Computed values

rhombohedral ordered Bi2Sn1.5Ge0.5O7 (R-3m); GGA-PBE; ΔE_f: -1.47 eV per atom
tetragonal Fe2AsCl (P4mm), two-dimensional crystal, 1 layer; PBE+D3(BJ); ΔE_f: 0.00 eV per atom
orthorhombic ordered Ge0.5Si0.5O2 (C2221); r2SCAN meta-GGA; ΔE_f: -2.37 eV per atom
orthorhombic ZrGe2SiO8 (Cmmm); GGA-PBE (remark: doubtful: it includes the strain energy of another functional's geometry); ΔE_f: -2.19 eV per atom
Ga5As4Sb (R3m); WC (remark: doubtful: it includes the strain energy of another functional's geometry); ΔE_f: -0.27 eV per atom
Mg2SnSiN4 (Pc); GGA-PBE (remark: doubtful: it includes the strain energy of another functional's geometry); ΔE_f: -0.80 eV per atom
In2Ga2ScAlN6 (P1); PET-OMat-S+D3(BJ) (machine-learned potential); ΔE_f: -0.75 eV per atom
rhombohedral ordered SnS1.5Se0.5 (R-3m); GGA-PBE; ΔE_f: -0.32 eV per atom